Computed values

- BiSc₂Se₃I₃ [P2₁/m]: DFT-HSE06 calculated least direct gap 2.53 eV
- NbI2Cl [C2/m]: DFT-HSE06 calculated least direct gap 1.10 eV